Simulation summary

formula  symmetry  case  functional  site-averaged germanium 3d5/2 XPS binding energy calculated with a core hole [eV]  largest Ge 3d5/2 core-level shift between any two sites [eV]
rhombohedral F6 Ge1 In1  R-3  element: Ge  r2SCAN, with a core hole  31.58  1.52